Within r2SCAN+rVV10, a-Hf$_{20.8}$Al$_{5.6}$Zr$_{5.6}$La$_{2.8}$O$_{65.3}$ (remark: a learned potential made the glass) is found to have a mean Born charge (Al) of 2.95 e, a mean Born charge (Hf) of 4.93 e, a mean Born charge (La) of 4.27 e, a mean Born charge (O) of -2.44 e and a mean Born charge (Zr) of 5.09 e.

Within r2SCAN+rVV10, amorphous La59Hf31Zr5Te5 oxide (remark: a learned potential made the glass) is found to have a mean Born charge (Hf) of 4.73 e, a mean Born charge (La) of 4.16 e, a mean Born charge (O) of -2.56 e, a mean Born charge (Te) of 3.73 e and a mean Born charge (Zr) of 5.05 e.

a-Al$_{24.8}$La$_{9.9}$Ca$_{6.6}$O$_{58.7}$ was studied in r2SCAN+rVV10 (remark: a learned potential made the glass), where its mean Born charge (Al) equals 2.60 e, its mean Born charge (Ca) equals 2.40 e, its mean Born charge (La) equals 3.89 e and its mean Born charge (O) equals -2.02 e.

Within r2SCAN+rVV10, a-Si$_{27}$Al$_{5}$Zr$_{3.5}$Y$_{3.1}$O$_{38.1}$N$_{23.3}$ (remark: a learned potential made the glass) is found to have a mean Born charge (Al) of 2.86 e, a mean Born charge (N) of -2.32 e, a mean Born charge (O) of -1.98 e, a mean Born charge (Si) of 3.27 e, a mean Born charge (Y) of 3.71 e and a mean Born charge (Zr) of 4.46 e.

Within r2SCAN+rVV10, amorphous Si31As24Se45 (remark: a learned potential made the glass) is found to have a mean Born charge (As) of -0.11 e, a mean Born charge (Se) of -1.27 e and a mean Born charge (Si) of 1.93 e.

Within r2SCAN+rVV10, a-Hf$_{19.5}$Y$_{16.6}$O$_{63.9}$ (remark: a learned potential made the glass) is found to have a mean Born charge (Hf) of 4.84 e, a mean Born charge (O) of -2.48 e and a mean Born charge (Y) of 3.86 e.

Within r2SCAN+rVV10, a-La$_{26.8}$Zr$_{11}$O$_{62.2}$ (remark: a learned potential made the glass) is found to have a mean Born charge (La) of 4.13 e, a mean Born charge (O) of -2.63 e and a mean Born charge (Zr) of 4.81 e.

Within r2SCAN+rVV10, a-B$_{19.6}$Al$_{11.2}$Si$_{7.7}$O$_{61.5}$ (remark: a learned potential made the glass) is found to have a mean Born charge (Al) of 2.73 e, a mean Born charge (B) of 2.22 e, a mean Born charge (O) of -1.61 e and a mean Born charge (Si) of 3.24 e.

amorphous Si65La35 oxynitride with 43% N was studied in r2SCAN+rVV10 (remark: a learned potential made the glass), where its mean Born charge (La) equals 4.06 e, its mean Born charge (N) equals -2.49 e, its mean Born charge (O) equals -2.16 e and its mean Born charge (Si) equals 3.16 e.

Within r2SCAN+rVV10, a-Al$_{15.3}$Si$_{13.8}$Ba$_{10.2}$O$_{60.7}$ (remark: a learned potential made the glass) is found to have a mean Born charge (Al) of 2.58 e, a mean Born charge (Ba) of 2.62 e, a mean Born charge (O) of -1.78 e and a mean Born charge (Si) of 3.06 e.

a-Al$_{19.8}$B$_{13.3}$P$_{4.9}$O$_{62}$ was studied in r2SCAN+rVV10 (remark: a learned potential made the glass), where its mean Born charge (Al) equals 2.77 e, its mean Born charge (B) equals 2.18 e, its mean Born charge (O) equals -1.62 e and its mean Born charge (P) equals 3.48 e.

Within r2SCAN+rVV10, a-B$_{15.8}$Al$_{15.4}$Si$_{7.3}$O$_{61.5}$ (remark: a learned potential made the glass) is found to have a mean Born charge (Al) of 2.79 e, a mean Born charge (B) of 2.24 e, a mean Born charge (O) of -1.66 e and a mean Born charge (Si) of 3.19 e.

Within r2SCAN+rVV10, a-Si$_{27.9}$B$_{6.5}$O$_{65.6}$ (remark: a learned potential made the glass; the cells have voids) is found to have a mean Born charge (B) of 2.16 e, a mean Born charge (O) of -1.57 e and a mean Born charge (Si) of 3.19 e.

Within r2SCAN+rVV10, amorphous Zn60Ge20W20 oxide (remark: a learned potential made the glass) is found to have a mean Born charge (Ge) of 3.44 e, a mean Born charge (O) of -1.93 e, a mean Born charge (W) of 5.13 e and a mean Born charge (Zn) of 2.27 e.

amorphous germanium-arsenic-tellurium (8 at.% Ge, 39 at.% As and 53 at.% Te) was studied in r2SCAN+rVV10 (remark: a learned potential made the glass), where its mean Born charge (As) equals 0.55 e, its mean Born charge (Ge) equals 1.97 e and its mean Born charge (Te) equals -0.69 e.

Within r2SCAN+rVV10, a-Al$_{16.9}$Si$_{12.7}$P$_{5.6}$O$_{64.8}$ (remark: a learned potential made the glass) is found to have a mean Born charge (Al) of 2.74 e, a mean Born charge (O) of -1.64 e, a mean Born charge (P) of 3.50 e and a mean Born charge (Si) of 3.15 e.

a-Si$_{33.8}$B$_{6.4}$O$_{24.5}$N$_{35.2}$ was studied in r2SCAN+rVV10 (remark: a learned potential made the glass), where its mean Born charge (B) equals 2.04 e, its mean Born charge (N) equals -2.22 e, its mean Born charge (O) equals -1.88 e and its mean Born charge (Si) equals 3.29 e.

Within r2SCAN+rVV10, amorphous Al78Zr22 oxide (remark: a learned potential made the glass) is found to have a mean Born charge (Al) of 2.86 e, a mean Born charge (O) of -2.03 e and a mean Born charge (Zr) of 4.63 e.

Within r2SCAN+rVV10, amorphous germanium-arsenic-tellurium-selenium (10 at.% Ge, 5 at.% As, 40 at.% Te and 45 at.% Se) (remark: a learned potential made the glass) is found to have a mean Born charge (As) of 1.79 e, a mean Born charge (Ge) of 2.58 e, a mean Born charge (Se) of -1.14 e and a mean Born charge (Te) of 0.44 e.

amorphous germanium-arsenic-selenium-sulfur (15 at.% Ge, 11 at.% As, 55 at.% Se and 19 at.% S) was studied in r2SCAN+rVV10 (remark: a learned potential made the glass), where its mean Born charge (As) equals 1.76 e, its mean Born charge (Ge) equals 2.45 e, its mean Born charge (S) equals -1.10 e and its mean Born charge (Se) equals -0.63 e.

amorphous Ge25Si6Te41Se28 was studied in r2SCAN+rVV10 (remark: a learned potential made the glass), where its mean Born charge (Ge) equals 2.17 e, its mean Born charge (Se) equals -1.61 e, its mean Born charge (Si) equals 2.40 e and its mean Born charge (Te) equals -0.58 e.

Within r2SCAN+rVV10, a-Ba$_{17.8}$Al$_{15.1}$Si$_{8.2}$B$_{4.6}$O$_{35.9}$N$_{18.5}$ (remark: a learned potential made the glass) is found to have a mean Born charge (Al) of 2.48 e, a mean Born charge (B) of 1.54 e, a mean Born charge (Ba) of 2.63 e, a mean Born charge (N) of -2.30 e, a mean Born charge (O) of -2.03 e and a mean Born charge (Si) of 2.91 e.

Within r2SCAN+rVV10, a-Hf$_{22.5}$Lu$_{16.4}$Si$_{2}$O$_{29.5}$N$_{29.5}$ (remark: a learned potential made the glass) is found to have a mean Born charge (Hf) of 4.60 e, a mean Born charge (Lu) of 3.67 e, a mean Born charge (N) of -3.16 e, a mean Born charge (O) of -2.61 e and a mean Born charge (Si) of 3.26 e.

a-Zr$_{19.3}$Hf$_{14}$O$_{66.7}$ was studied in r2SCAN+rVV10 (remark: a learned potential made the glass), where its mean Born charge (Hf) equals 5.11 e, its mean Born charge (O) equals -2.56 e and its mean Born charge (Zr) equals 5.15 e.